DFT results

Compound & Space group & Case & Functional & Remark & Result \\
\hline
Nb9AlB17 & #12 & far pair & OFR2 & - & DOS within ~0.4 eV of E_F 0.351 states/eV per atom \\
LaAg4Zn8 & C2/m & neutral Zn interstitial, 26-atom cell & PBEsol & - & DOS within ~0.4 eV of E_F 0.364 states/eV per atom \\
Ti8C5 & #166 & Cl replacing C (ClC) (site 2 of 3), 20% Cl & optB88-vdW & - & DOS within ~0.4 eV of E_F 0.556 states/eV per atom \\
L21 MnCu2In & - & - & PBEsol & - & DOS within ~0.4 eV of E_F 0.376 states/eV per atom; degree of spin polarisation around E_F -17.82 %; largest local magnetic moment (spin contribution) 3.610 μB \\
famatinite (Cu3SbS4) & - & N replacing S (NS), 25% N & HSE06 & - & DOS within ~0.4 eV of E_F 0.416 states/eV per atom \\
Y2Pd3ZnSi4 & #115 & Fe replacing Pd (FePd) (5-fold site), 1 in 12 & HSE06 & - & DOS within ~0.4 eV of E_F 0.274 states/eV per atom \\
Y3Cu & #123 & Au replacing Cu (AuCu), 25% Au & LDA & - & DOS within ~0.4 eV of E_F 1.382 states/eV per atom \\
LaGa3 & #194 & Pb replacing Ga (PbGa), 1 in 18 & PBEsol & - & DOS within ~0.4 eV of E_F 0.313 states/eV per atom \\
Ca2Zn4In3Ga & #115 & - & r2SCAN+D3(BJ)-ATM & - & DOS within ~0.4 eV of E_F 0.339 states/eV per atom \\
ScPd2Cu & #123 & Co replacing Cu (CoCu), 1 in 8 & r²SCAN & doubtful & DOS within ~0.4 eV of E_F 0.170 states/eV per atom \\
Hf4Zr4C4N & #12 & - & HISS & doubtful: the average over energy may be far from the value at the Fermi level itself, and can even change the other way & DOS within ~0.4 eV of E_F 0.257 states/eV per atom \\
NaTlSbCl6 & #149 & neutral interstitial O atom (O_i), 27-atom cell & PBEsol & - & DOS within ~0.4 eV of E_F 0.163 states/eV per atom \\